First-principles data

DFT (PBEsol) run on BaCaTi2O6 (R3) finished: bulk modulus B = 129 GPa